Pb2CdO2I2 (space group C2/m), sheet, 2 layers
functional: HISS
E_vac − E_CBM: 3.0 eV

monoclinic ZrSnSe₄ (space group P2/c, monoclinic), free-standing 2D crystal, 1 layer
functional: r²SCAN
E_vac − E_CBM: 5.5 eV

rhombohedral ZrTeHI (space group R3m, rhombohedral), free-standing 2D crystal, 2 layers
functional: LDA
remark: doubtful
E_vac − E_CBM: 3.1 eV

monoclinic Cs₂Li₃Br₅(0 1 0) slab (space group C2/m, monoclinic), 4.3 Å film
functional: HISS+SOC
E_vac − E_CBM: 1.6 eV

SnGeSe4 (space group C2/c), sheet, 1 layer
functional: r²SCAN+D3(BJ)
E_vac − E_CBM: 5.5 eV

Hf₂TiS₅Se, neutral S vacancy (site 3 of 5) in a sheet, 27-atom cell
functional: HSE
E_vac − E_CBM: 5.0 eV

trigonal MgCd₃Se₃Te(112̄0) slab (space group P3m1, trigonal), 4.4 Å film
functional: HISS
E_vac − E_CBM: 3.2 eV

tetragonal RbNaO(1 0 0) slab (space group P4/nmm, tetragonal), 4.0 Å film
functional: GGA-PBEsol
E_vac − E_CBM: 1.2 eV

orthorhombic MgH₂OCl₂(0 0 1) slab (space group Pnma, orthorhombic), 11.3 Å film
functional: GGA-PBEsol
E_vac − E_CBM: 2.9 eV

orthorhombic Cs₂RbMnO₄(1 0 0) slab (space group Imm2, orthorhombic), 9.4 Å film
functional: HISS
E_vac − E_CBM: 1.6 eV

monoclinic Ca₂CdI₆ (space group C2/m, monoclinic), free-standing 2D crystal, 1 layer
functional: HISS
E_vac − E_CBM: 3.4 eV

monoclinic Pb₃SnS₄(0 1 0) slab (space group P2₁/m, monoclinic), 6.2 Å film
functional: GGA-PBEsol
E_vac − E_CBM: 3.9 eV